Computed values

When the Ba-Ca-Au compound BaCa₃Au₂ (C2/m, #12) is calculated with DFT-r2SCAN, the total DOS at the Fermi energy calculated with SOC is 0.67 per eV per atom.

When the Sr-Ir-Zn-Ga compound Sr₂Ir₃ZnGa₄ (P4̄m2, #115) is calculated with DFT-r2SCAN, the total DOS at the Fermi energy calculated with SOC is 0.47 per eV per atom.

We ran r2SCAN+rVV10 on the Ba-Mg-Pd-Bi compound Ba₂MgPd₄Bi₃ (P4̄m2, #115) and found that its total DOS at the Fermi energy calculated with SOC is 0.49 per eV per atom.

We ran DFT-r2SCAN on the Ti-Pt-Zn compound Ti₄Pt₅Zn (P4/mmm, #123) and found that its total DOS at the Fermi energy calculated with SOC is 0.46 per eV per atom and its spin-orbit-corrected cohesive energy E_coh is 5.50 eV per atom.

When the Ti-V-W compound TiV₃W₂ (P3̄m1, #164) is calculated with DFT-r2SCAN, the total DOS at the Fermi energy calculated with SOC is 0.54 per eV per atom and the spin-orbit-corrected cohesive energy E_coh is 5.61 eV per atom.

When Pt₆Ca₂AsP (Pmmn, #59) is calculated with DFT-r2SCAN, the total DOS at the Fermi energy calculated with SOC is 0.35 per eV per atom.

When Ag2CuSnTe4 (I-42m) is calculated with r2SCAN+rVV10, the total DOS at the Fermi energy calculated with SOC is 0.47 per eV per atom.

We ran DFT-r2SCAN on the W-Mn-Fe compound W₂Mn₃Fe (R3̄m, #166) and found that its total DOS at the Fermi energy calculated with SOC is 0.74 per eV per atom and its spin-orbit-corrected cohesive energy E_coh is 4.77 eV per atom.

When LaPd2Au (P4/mmm) is calculated with DFT-r2SCAN, the total DOS at the Fermi energy calculated with SOC is 0.23 per eV per atom.

When the Sr-Rh-Pt-Ga compound SrRhPt₂Ga₄ (R3̄m, #166) is calculated with DFT-r2SCAN, the total DOS at the Fermi energy calculated with SOC is 0.49 per eV per atom.

When HfTiMnRh (F-43m) is calculated with DFT-r2SCAN, the total DOS at the Fermi energy calculated with SOC is 0.22 per eV per atom and the spin-orbit-corrected cohesive energy E_coh is 5.27 eV per atom.

When calcium platinum arsenide (CaPt₅As) (P4/mmm, #123) is calculated with DFT-r2SCAN, the total DOS at the Fermi energy calculated with SOC is 0.36 per eV per atom.

When the Ca-Sc-Sn compound CaScSn (P4/nmm, #129) is calculated with DFT-r2SCAN, the total DOS at the Fermi energy calculated with SOC is 0.16 per eV per atom.

We ran DFT-r2SCAN on iron platinum phosphide (Fe₃PtP₄) (Pm, #6) and found that its total DOS at the Fermi energy calculated with SOC is 0.16 per eV per atom and its spin-orbit-corrected cohesive energy E_coh is 4.43 eV per atom.

When TiSbS₄ (C2/m, #12) is calculated with r2SCAN+rVV10, the total DOS at the Fermi energy calculated with SOC is 0.34 per eV per atom.

We ran r2SCAN+rVV10 on the La-Cu-Bi compound La₂CuBi₄ (P4̄m2, #115) and found that its total DOS at the Fermi energy calculated with SOC is 0.44 per eV per atom.

We ran DFT-r2SCAN on the Ba-Au compound BaAu₂ (I4₁/amd, #141) and found that its total DOS at the Fermi energy calculated with SOC is 0.41 per eV per atom.

When scandium gold zinc carbide (Sc₄AuZnC₂) (P6̄m2, #187) is calculated with DFT-r2SCAN, the total DOS at the Fermi energy calculated with SOC is 0.36 per eV per atom.

We ran DFT-r2SCAN on Sr2AgSn5 (I4mm) and found that its total DOS at the Fermi energy calculated with SOC is 0.48 per eV per atom.

We ran DFT-r2SCAN on cobalt distannide (Cmce, #64) and found that its total DOS at the Fermi energy calculated with SOC is 0.34 per eV per atom.

We ran DFT-r2SCAN on the Zr-Mo-Ir compound Zr₉Mo₄Ir (P6₃/mmc, #194) and found that its total DOS at the Fermi energy calculated with SOC is 0.86 per eV per atom.

We ran DFT-r2SCAN on Ti2VSb (Ama2) and found that its total DOS at the Fermi energy calculated with SOC is 1.02 per eV per atom.

When sodium strontium osmium oxide (NaSr₂OsO₆) (P1̄, #2) is calculated with DFT-r2SCAN, the total DOS at the Fermi energy calculated with SOC is 0.35 per eV per atom.

We ran DFT-r2SCAN on the Pd-Ag-Au compound Pd₃Ag₂Au₃ (Immm, #71) and found that its total DOS at the Fermi energy calculated with SOC is 0.23 per eV per atom.

We ran DFT-r2SCAN on HfPd7Au4 (P-1) and found that its total DOS at the Fermi energy calculated with SOC is 0.36 per eV per atom.

When potassium uranium gold antimonide (KUAu₂Sb₂) (P3̄m1, #164) is calculated with r2SCAN+rVV10, the total DOS at the Fermi energy calculated with SOC is 0.25 per eV per atom.

When PdIr5S8 (F-43m) is calculated with DFT-r2SCAN, the total DOS at the Fermi energy calculated with SOC is 0.47 per eV per atom.

When the Ir-Zn-Ga compound Ir₆ZnGa₅ (Cmmm, #65) is calculated with DFT-r2SCAN, the total DOS at the Fermi energy calculated with SOC is 0.11 per eV per atom.

We ran DFT-r2SCAN on LuCu6O8I (Fm-3m) and found that its total DOS at the Fermi energy calculated with SOC is 0.22 per eV per atom.

When the Hf-Nb-Mn-Al compound Hf₂NbMn₈Al (P3m1, #156) is calculated with DFT-r2SCAN, the total DOS at the Fermi energy calculated with SOC is 0.73 per eV per atom and the spin-orbit-corrected cohesive energy E_coh is 4.13 eV per atom.

When the Mg-Ti-Au compound Mg₃TiAu₁₂ (P4/mmm, #123) is calculated with DFT-r2SCAN, the total DOS at the Fermi energy calculated with SOC is 0.46 per eV per atom.

We ran DFT-r2SCAN on the Au-Sn-Bi compound Au₆Sn₂Bi (C2/c, #15) and found that its total DOS at the Fermi energy calculated with SOC is 0.35 per eV per atom.